First-principles data

When an arsenic dopant on an oxygen site in corundum-type indium(III) oxide in R-3c, no. 167 (1 out of 24) is calculated with DFT (LDA), the net magnetic moment of the simulation cell (spin only) is 1.06 μB and the maximum site-projected spin moment is 0.528 μB.